{"formula": "amorphous In-Ga-Zn oxide (In:Ga:Zn = 1:3:6)", "case": "O atom (bonded to 2 Ga and 1 Zn; 2.81 Å from the defect) at an O vacancy holding two H (charge 0; as two H on metals; the missing O was bonded to 2 Ga and 1 Zn; nearest metals Ga at 1.8 Å, Ga at 1.9 Å, Zn at 2.5 Å, Ga at 2.6 Å and Zn at 3.2 Å)", "xc": "HSE06 on r2SCAN geometries", "remark": "such values missed their lab check; a learned potential made the glass", "¹⁷O QCC (C_Q) [MHz]": 5.21}
{"formula": "amorphous In-Ga-Zn oxide (In:Ga:Zn = 10:1:1)", "case": "O atom (bonded to 2 In and 1 Ga; 3.47 Å from the defect) at interstitial H (charge -1; as H on metal; nearest metals In at 1.8 Å, Zn at 2.7 Å, In at 2.9 Å, In at 3.3 Å and Ga at 3.3 Å)", "xc": "LAK on r2SCAN geometries", "remark": "such values missed their lab check; a learned potential made the glass; the structure isn't a minimum in HSE06; usually not the lowest form at this charge", "¹⁷O QCC (C_Q) [MHz]": -4.68}
{"formula": "indium zinc oxide (amorphous, 1 In per 1 Zn)", "case": "O atom (bonded to 3 In and 1 Zn; 3.18 Å from the defect) at interstitial H (charge +1; as a hydroxyl; nearest metals Zn at 2.5 Å, Zn at 2.6 Å, Zn at 2.6 Å, In at 2.6 Å and In at 2.8 Å)", "xc": "LAK on r2SCAN geometries", "remark": "such values missed their lab check; a learned potential made the glass", "¹⁷O QCC (C_Q) [MHz]": -2.72}
{"formula": "gallium zinc oxide (amorphous, 2 Ga per 1 Zn)", "case": "O atom (neighbours Ga at 1.83 Å (which has 4 O), Ga at 1.85 Å (4 O), Zn at 1.97 Å (4 O); 3.06 Å from the defect) at an O vacancy (charge +2; the missing O was bonded to 3 Ga; nearest metals Ga at 2.7 Å, Ga at 2.7 Å, Ga at 3.3 Å, Zn at 3.3 Å and Ga at 3.3 Å)", "xc": "LAK on r2SCAN geometries", "remark": "such values missed their lab check; a learned potential made the glass", "¹⁷O QCC (C_Q) [MHz]": 5.27, "η (EFG)": 0.63}
{"formula": "indium zinc oxide (amorphous, 1 In per 2 Zn)", "case": "O atom (bonded to 2 In and 2 Zn; 3.18 Å from the defect) at an O vacancy (charge +2; the missing O was bonded to 2 In and 2 Zn; nearest metals Zn at 2.1 Å, Zn at 2.3 Å, In at 2.4 Å, In at 2.4 Å and Zn at 2.8 Å)", "xc": "LAK on r2SCAN geometries", "remark": "such values missed their lab check; a learned potential made the glass; includes a lasting rearrangement of the glass", "¹⁷O QCC (C_Q) [MHz]": -2.44}
{"formula": "indium zinc oxide (amorphous, 2 In per 1 Zn)", "case": "O atom (bonded to 3 In and 1 Zn; 2.84 Å from the defect) at interstitial H (charge +1; as a hydroxyl; nearest metals In at 2.6 Å, In at 2.7 Å, In at 2.7 Å, Zn at 2.8 Å and In at 2.9 Å)", "xc": "r2SCAN meta-GGA", "remark": "such values missed their lab check; a learned potential made the glass; includes a lasting rearrangement of the glass", "¹⁷O QCC (C_Q) [MHz]": 2.53, "η (EFG)": 0.58}
{"formula": "amorphous In-Ga oxide (In:Ga = 1:2)", "case": "O atom (bonded to 2 In and 1 Ga at 1.85 to 2.35 Å), defect-free, quenched sample 8", "xc": "HSE06 on r2SCAN geometries", "remark": "such values missed their lab check; a learned potential made the glass", "¹⁷O QCC (C_Q) [MHz]": 5.61}
{"formula": "gallium zinc oxide (amorphous, 1 Ga per 2 Zn)", "case": "O atom (bonded to 1 Ga and 3 Zn; 3.42 Å from the defect) at an O vacancy holding two H (charge +2; as one H on metal and a hydroxyl; the missing O was bonded to 1 Ga and 3 Zn; nearest metals Zn at 1.7 Å, Zn at 2.0 Å, Zn at 2.9 Å, Ga at 3.0 Å and Zn at 3.1 Å)", "xc": "r2SCAN meta-GGA", "remark": "such values missed their lab check; a learned potential made the glass; includes a lasting rearrangement of the glass", "¹⁷O QCC (C_Q) [MHz]": -1.98, "η (EFG)": 0.81}
{"formula": "indium gallium oxide (amorphous, 1 In per 5 Ga)", "case": "O atom (bonded to 1 In and 2 Ga at 1.86 to 2.15 Å), defect-free, quenched sample 7", "xc": "HSE06 on r2SCAN geometries", "remark": "such values missed their lab check; a learned potential made the glass", "¹⁷O QCC (C_Q) [MHz]": 6.40}
{"formula": "indium zinc oxide (amorphous, 1 In per 5 Zn)", "case": "O atom (bonded to 2 In and 2 Zn; 3.69 Å from the defect) at an O vacancy (charge 0; the missing O was bonded to 4 Zn; nearest metals Zn at 1.7 Å, Zn at 1.7 Å, Zn at 1.8 Å, Zn at 2.4 Å and Zn at 3.2 Å)", "xc": "LAK on r2SCAN geometries", "remark": "such values missed their lab check; a learned potential made the glass", "¹⁷O QCC (C_Q) [MHz]": 2.55}
{"formula": "amorphous In-Ga oxide (In:Ga = 2:1)", "case": "O atom (bonded to 2 In and 1 Ga; 2.76 Å from the defect) at interstitial H (charge +1; as a hydroxyl; nearest metals Ga at 2.2 Å, Ga at 2.5 Å, In at 2.7 Å, In at 2.8 Å and Ga at 2.8 Å)", "xc": "LAK on r2SCAN geometries", "remark": "such values missed their lab check; a learned potential made the glass", "¹⁷O QCC (C_Q) [MHz]": 4.16}
{"formula": "indium zinc oxide (amorphous, 5 In per 1 Zn)", "case": "O atom (bonded to 2 In and 2 Zn; 3.45 Å from the defect) at interstitial H (charge -1; as a hydroxyl; nearest metals Zn at 2.2 Å, In at 2.4 Å, In at 2.5 Å, In at 2.7 Å and In at 3.1 Å)", "xc": "LAK on r2SCAN geometries", "remark": "such values missed their lab check; a learned potential made the glass; the structure isn't a minimum in HSE06; it may ionize in a larger cell; metals trap two of the electrons, and in HSE06 such forms are almost never as stable as charge +1; includes a lasting rearrangement of the glass", "¹⁷O QCC (C_Q) [MHz]": 2.30}
{"formula": "amorphous phase of In-Ga-Zn-O with 1:3:2 cation stoichiometry", "case": "O atom (bonded to 2 In, 1 Ga and 1 Zn; 3.53 Å from the defect) at an O vacancy (charge +2; the missing O was bonded to 2 In and 1 Ga; nearest metals In at 2.2 Å, Ga at 2.8 Å, In at 3.0 Å, Zn at 3.2 Å and Ga at 3.3 Å)", "xc": "HSE06 on r2SCAN geometries", "remark": "such values missed their lab check; a learned potential made the glass", "¹⁷O QCC (C_Q) [MHz]": -3.43}
{"formula": "amorphous In-Ga-Zn oxide (In:Ga:Zn = 3:2:1)", "case": "O atom (bonded to 2 In and 1 Ga at 1.84 to 2.11 Å), defect-free, quenched sample 5", "xc": "r2SCAN meta-GGA", "remark": "such values missed their lab check; a learned potential made the glass", "¹⁷O QCC (C_Q) [MHz]": 5.15, "η (EFG)": 0.41}
{"formula": "amorphous phase of In-Ga-Zn-O with 1:2:1 cation stoichiometry", "case": "O atom (bonded to 3 In and 1 Zn; 3.72 Å from the defect) at an O vacancy holding one H (charge -1; as H on metal; the missing O was bonded to 1 In and 2 Zn; nearest metals Zn at 1.7 Å, Zn at 1.9 Å, In at 2.3 Å, Ga at 3.3 Å and Ga at 3.7 Å)", "xc": "LAK on r2SCAN geometries", "remark": "such values missed their lab check; a learned potential made the glass; metals trap two of the electrons, and in HSE06 such forms are almost never as stable as charge +1", "¹⁷O QCC (C_Q) [MHz]": -1.89}
{"formula": "gallium zinc oxide (amorphous, 1 Ga per 1 Zn)", "case": "O atom (bonded to 2 Ga and 2 Zn; to 2 Ga and 1 Zn without the defect; 2.59 Å from the defect) at interstitial H (charge -1; as H on metal; nearest metals Ga at 1.6 Å, Zn at 2.2 Å, Ga at 2.5 Å, Zn at 2.9 Å and Zn at 3.0 Å)", "xc": "r2SCAN meta-GGA", "remark": "such values missed their lab check; a learned potential made the glass; usually not the lowest form at this charge", "¹⁷O QCC (C_Q) [MHz]": 3.34, "η (EFG)": 0.48}
{"formula": "amorphous phase of In-Ga-Zn-O with 2:1:2 cation stoichiometry", "case": "O atom (bonded to 1 In and 3 Zn at 1.91 to 2.36 Å), defect-free, quenched sample 7", "xc": "HSE06 on r2SCAN geometries", "remark": "such values missed their lab check; a learned potential made the glass", "¹⁷O QCC (C_Q) [MHz]": -2.69}
{"formula": "amorphous phase of In-Ga-Zn-O with 5:1:3 cation stoichiometry", "case": "O atom (bonded to 1 In and 2 Ga; 3.71 Å from the defect) at interstitial H (charge -1; as a hydroxyl; nearest metals Zn at 2.3 Å, Zn at 2.4 Å, In at 2.5 Å, Zn at 2.7 Å and Ga at 2.8 Å)", "xc": "r2SCAN meta-GGA", "remark": "such values missed their lab check; a learned potential made the glass; the structure isn't a minimum in HSE06; it may ionize in a larger cell; metals trap two of the electrons, and in HSE06 such forms are almost never as stable as charge +1; includes a lasting rearrangement of the glass; the sign means little, as η is near 1", "¹⁷O QCC (C_Q) [MHz]": 4.62, "η (EFG)": 0.94}
{"formula": "indium gallium oxide (amorphous, 3 In per 1 Ga)", "case": "O atom (bonded to 2 In and 1 Ga; 3.68 Å from the defect) at an O vacancy (charge +2; the missing O was bonded to 2 In and 1 Ga; nearest metals Ga at 2.0 Å, In at 2.5 Å, In at 3.0 Å, In at 3.2 Å and Ga at 3.4 Å)", "xc": "r2SCAN meta-GGA", "remark": "such values missed their lab check; a learned potential made the glass; includes a lasting rearrangement of the glass", "¹⁷O QCC (C_Q) [MHz]": 5.48, "η (EFG)": 0.57}
{"formula": "amorphous Ga2O3", "case": "O atom (bonded to 3 Ga; 3.02 Å from the defect) at interstitial H (charge -1; as H on metal; nearest metals Ga at 1.5 Å, Ga at 2.4 Å, Ga at 3.1 Å, Ga at 3.2 Å and Ga at 3.3 Å)", "xc": "LAK on r2SCAN geometries", "remark": "such values missed their lab check; a learned potential made the glass; usually not the lowest form at this charge", "¹⁷O QCC (C_Q) [MHz]": 4.84}
{"formula": "amorphous phase of In-Ga-Zn-O with 1:4:1 cation stoichiometry", "case": "O atom (bonded to 3 Ga; 3.95 Å from the defect) at interstitial H (charge +1; as a hydroxyl; nearest metals Zn at 2.4 Å, Ga at 2.6 Å, In at 2.7 Å, Ga at 2.9 Å and Ga at 3.3 Å)", "xc": "r2SCAN meta-GGA", "remark": "such values missed their lab check; a learned potential made the glass", "¹⁷O QCC (C_Q) [MHz]": 6.51, "η (EFG)": 0.25}
{"formula": "amorphous phase of In-Ga-Zn-O with 3:1:1 cation stoichiometry", "case": "O atom (bonded to 2 In, 1 Ga and 1 Zn; 3.50 Å from the defect) at an O vacancy with one H 2.7 Å away (charge -1; as H on metal; the missing O was bonded to 4 In; the metals nearest to the vacant site are In at 1.9 Å, In at 2.3 Å, In at 2.6 Å, In at 2.7 Å and In at 2.8 Å)", "xc": "r2SCAN meta-GGA", "remark": "such values missed their lab check; a learned potential made the glass; it may ionize in a larger cell; metals trap two of the electrons, and in HSE06 such forms are almost never as stable as charge +1", "¹⁷O QCC (C_Q) [MHz]": 3.02, "η (EFG)": 0.49}
{"formula": "indium gallium oxide (amorphous, 1 In per 1 Ga)", "case": "O atom (neighbours Ga at 1.88 Å (which has 4 O), Ga at 1.89 Å (5 O), Ga at 1.92 Å (4 O); 2.36 Å from the defect) at interstitial H (charge -1; as H on metal; nearest metals Ga at 1.7 Å, Ga at 2.0 Å, In at 3.1 Å, In at 3.1 Å and In at 3.3 Å)", "xc": "LAK on r2SCAN geometries", "remark": "such values missed their lab check; a learned potential made the glass; usually not the lowest form at this charge", "¹⁷O QCC (C_Q) [MHz]": 4.06, "η (EFG)": 0.35}
{"formula": "amorphous phase of In-Ga-Zn-O with 2:1:3 cation stoichiometry", "case": "O atom (bonded to 1 In and 2 Ga; 3.11 Å from the defect) at an O vacancy (charge +2; the missing O was bonded to 2 Ga and 1 Zn; nearest metals Ga at 1.4 Å, Zn at 2.2 Å, Ga at 2.5 Å, Zn at 2.7 Å and Zn at 2.8 Å)", "xc": "r2SCAN meta-GGA", "remark": "such values missed their lab check; a learned potential made the glass; includes a lasting rearrangement of the glass", "¹⁷O QCC (C_Q) [MHz]": 4.64, "η (EFG)": 0.34}